Computed values

V6PdGa (Pm-3)
functional: r2SCAN
energy of formation: -0.20 eV/atom